According to r2SCAN with HSE06 band edges, Ir_Ga in cubic GaAs (remark: unreliable, as a larger cell changes the relaxation energy greatly) has a relaxation energy E_rel (electron capture, initial charge +1) of 0.25 eV.

According to ωB97X-D3(BJ), gaseous W(CO)5(thf)⁻ (doublet, in loosely held pieces, anion of: pentacarbonyl(tetrahydrofuran)tungsten) has a shortest W–C interatomic distance of 1.952 Å.

According to r2SCAN, Zn-Zr co-doped wurtzite AlN with 16.7% Zn and 16.7% Zr on the cation sites ((0001) film at -2% biaxial strain, one quasi-random Al32Zn8Zr8N48 cell, lowest unconstrained path found for polarization reversal in 48 formula units) (remark: not checked against measurements) has a ferroelectric switching barrier of 65.9 meV per formula unit.

According to r2SCAN+rVV10, the reaction N2H4 → NHNH2* + H* (dissociative adsorption) on clean Cu(111) (0.88 nm² cell) has a zero-point correction to Ea from the adsorbed state of -0.25 eV, a ZPE correction to the transition state energy, referenced to the separated reactants of -0.18 eV, a ΔZPE_ads before reaction of 0.07 eV and a change in zero-point energy from the separated reactants to the product of -0.08 eV.

At the HSEsol level, the (Al_Si–As_Si) defect complex in α-quartz SiO2 (space group P3_221) (in its lowest form at each charge) (remark: not checked against measurements) shows a minimum principal component of the elastic dipole tensor for q = 0 (positive = expansive) of -1.3 eV, a median of the three elastic dipole tensor eigenvalues for the defect with charge 0 (positive when the crystal tends to expand) of 0.9 eV and a maximum eigenvalue of the elastic dipole tensor Pij for q = 0 (positive = expansive) of 2.7 eV.

At the r2SCAN ΔSCF on r2SCAN+rVV10 geometries level, a surface Hf atom (bonded to 6 O, and to Cl of the adsorbate; 1.1 Å below the adsorbate-free surface's top heavy atom) beside intact adsorbed BCl3 on hydroxylated monoclinic HfO2(001) surface (7.6 bridging OH/nm²) (coverage 0.95 per nm²) (remark: its lab check passed, but had no case like this; less sure for a transition metal in a compound) shows a Hf 4f7/2 BE shift from the substrate signal of 0.44 eV, a Hf 4f7/2 BE shift from the substrate line (initial-state part only) of 0.32 eV and a final-state contribution to the Hf 4f7/2 core-level shift relative to the substrate peak of 0.12 eV.

According to optB88-vdW on rev-vdW-DF2 geometries, an ordered monolayer of the phosphonic acid C8H19O3P (R-PO(OH)2 → RPO3* + H2, R = octyl) on bare Pt(111) (5 molecules per nm², 1 per cell) (remark: this kind of calculation missed its lab check; such changes were mostly too negative; noisy by about 0.05 eV) has a ΔWF upon coating of -1.70 eV.

At the transition-state theory with Eckart tunneling on r2SCAN-D4//ωB97X-D3(BJ) level, the homogeneous gas reaction in which Mo(CH2CHCH2)4 and SiH2Cl2 swap ligands to yield Mo(CH2CHCH2)3Cl and SiH2ClCH2CHCH2 (remark: not checked against measurements; part of the path wasn't followed, so the barrier may be higher) shows a log10 of the high-pressure-limit rate constant (cm³ molecule⁻¹ s⁻¹) at 100 °C of -30.7, a log10 of the high-pressure-limit rate constant (cm³ molecule⁻¹ s⁻¹) at 200 °C of -27.3, a log10 of the high-pressure-limit rate constant (cm³ molecule⁻¹ s⁻¹) at 300 °C of -25.0 and a log10 of the high-pressure-limit rate constant (cm³ molecule⁻¹ s⁻¹) at 400 °C of -23.4.

At the CCSD(T)//ωB97X-D3(BJ) level, the gas-phase ion-pair formation e⁻ + Y(EtCp) → Y⁺ + EtCp⁻ + e⁻ (remark: not checked against measurements; a ground state's spin is unsure) shows a minimum energy thermochemically required for the reaction at 0 K of 8.62 eV.

According to harmonic transition-state theory on r2SCAN+rVV10//rev-vdW-DF2, the reaction HfCp2(NH)Cl2* → HfCp2Cl2* + NH* on Hf/N-terminated HfN(100) (remark: the same calculation in rev-vdW-DF2 missed its lab check on barriers; only an estimate, as no saddle converged) has a log10(k1/s⁻¹), forward step, T = 200 °C of -16.3, a log10(k1/s⁻¹), forward step, T = 300 °C of -11.1, a log10(k1/s⁻¹), forward step, T = 400 °C of -7.4 and a log10 kb (s⁻¹ per site, unit coverages) at 300 °C of 0.1.

According to harmonic transition-state theory on rev-vdW-DF2, the reaction MoCp2Cl2* + BH2* → MoCp2Cl* + BH2Cl* on Mo(110) (remark: this method missed its lab check on barriers; an adsorbate's ring lies on the surface, and has nearly left its metal; further bonds break past the saddle) has a log10 kb (s⁻¹ per site, unit coverages) at 300 °C of -16.0.

According to one-shot HSE06 on r2SCAN+rVV10 orbitals and geometries, a free-standing (101) film of 6 cation layers cut from rutile (P42/mnm) GeO2 (2×1 cell, with 2 × (O replaced by 2 F) on each face per 46 Å² cell) (remark: not checked against measurements) has a surface energy γ (mean of both faces, relative to the crystal and free HF and H2O at 0 K) of 0.6 J/m², an energy relative to bulk rutile (P42/mnm) and free HF and H2O at 0 K of 145.2 meV per cation, a reaction energy relative to the bare film per O replaced by 2 F, consuming HF and releasing H2O (negative if favorable) of -1.445 eV and an IE shift vs. bare film (from bulk Ev, avg. of both faces) of 1.37 eV.

According to ωB97M-V//r2SCAN+rVV10, the reaction Ga* + 3 F* + THF(g) → Ga vacancy + GaF3(THF)(g) at a top Ga atom (originally bonded to 5 F) on GaF3(01-12) slab at its fivefold-coordinated site (2.01 nm² cell) (remark: not checked against measurements) has a net reaction energy per atom removed of 3.08 eV.

According to r2SCAN, a Ga atom (bonded to 5 O; 2.72 Å from the defect) at an O vacancy holding two H (charge +2; as one H on metal and a hydroxyl; the missing O was bonded to 2 In and 1 Ga; nearest metals Ga at 1.8 Å, In at 2.3 Å, In at 2.9 Å, In at 3.7 Å and Ga at 3.7 Å) in amorphous In-Ga oxide (In:Ga = 1:1) (remark: such values missed their lab check; a learned potential made the glass) has a C_Q (e²qQ/h) of ⁷¹Ga of -22.5 MHz and an EFG asymmetry parameter η of 0.89.

According to r2SCAN, TaC (space group Fm-3m) (in shear on (111) along [11-2], other stresses relaxed) (remark: past the first instability in r2SCAN) has a strain along the plane normal under 14% shear of 1.9 %, a strain along the plane normal under 17.5% shear of 2.9 %, a strain along the plane normal under 21% shear of 4.2 %, a strain along the plane normal under 24.5% shear of 5.4 %, a strain along the plane normal under 28% shear of 6.8 % and a strain along the plane normal under 31.5% shear of 8.7 %.

At the harmonic transition-state theory on r2SCAN+rVV10//rev-vdW-DF2 level, Rh(acac)2(ad) → Rh(CH3C(O)CHC(CH2)O)(acac)(ad) + H(ad) on the (100) face of rhodium (acac: acetylacetonate) (remark: the same calculation in rev-vdW-DF2 missed its lab check on barriers) shows a log10(k1/s⁻¹), forward step, T = 200 °C of 10.1, a log10(k1/s⁻¹), forward step, T = 300 °C of 10.6, a log10(k1/s⁻¹), forward step, T = 400 °C of 10.9 and a log10 kb (s⁻¹ per site, unit coverages) at 300 °C of 6.3.